Simulation summary

MgZnO₂ (Pmc2₁) with 6.25% Ge substitution for Zn (1.3×10²¹ cm⁻³) (ordered alloy, neutral dopant supercell, cell not relaxed after doping (undoped r2SCAN lattice), m site, no spin-orbit) was studied in r²SCAN (remark: not checked against measurements), where its calculated band gap Eg of the undoped host equals 2.658 eV. Within LAK on r²SCAN+rVV10 geometries, hexagonal 2H-MoS₂ (P63/mmc) with Mo sites 4.17% occupied by Fe (7.7×10²⁰ dopants/cm³) (bulk layered, fixed cell of the undoped crystal (r2SCAN+rVV10), periodic neutral dopants, C2v site, SOC excluded) (remark: not checked against measurements) is found to have a calculated band gap Eg of the undoped host of 1.080 eV. Within LAK on r²SCAN geometries, Cd-doped AlSb (F-43m, 5.4×10²⁰ cm⁻³, 3.12% of Al sites substituted) (non-SOC calculation, ordered array of charge-neutral dopants, undoped r2SCAN+rVV10 cell parameters) (remark: not checked against measurements) is found to have a calculated band gap Eg of the undoped host of 1.645 eV. P-4m2 Si₃Ge with 1.9×10²⁰ Te atoms/cm³ occupying 1.56% of the Ge positions (non-SOC calculation, ordered alloy host at its undoped r2SCAN lattice constants, periodic neutral impurity array) was studied in r²SCAN (remark: not checked against measurements), where its calculated band gap Eg of the undoped host equals 0.553 eV. wurtzite CdSe (P63mc) with Al on 2.78% of the Cd sites (4.9×10²⁰ cm⁻³) (periodic array of neutral dopants, at the undoped r2SCAN+rVV10 lattice, no spin-orbit coupling) was studied in LAK on r²SCAN geometries (remark: not checked against measurements), where its calculated band gap Eg of the undoped host equals 1.469 eV. Within LAK on r²SCAN+rVV10 geometries, hexagonal 2H-MoSe₂ (P63/mmc) with Se sites 2.08% occupied by Sb (6.7×10²⁰ dopants/cm³) (neutral dopants periodically arranged in the layered bulk, cell fixed to the undoped r2SCAN+rVV10 one, spin-orbit interaction omitted) (remark: not checked against measurements) is found to have a calculated band gap Eg of the undoped host of 1.062 eV. Within HSE06 on r²SCAN geometries, β-Ga2O3 (C2/m) with Re on 4.17% of the Ga sites (1.6×10²¹ cm⁻³) (periodic array of neutral dopants, site beside 6 O, at the undoped r2SCAN lattice, site symmetry m, no spin-orbit coupling) (remark: not checked against measurements) is found to have a calculated band gap Eg of the undoped host of 4.149 eV.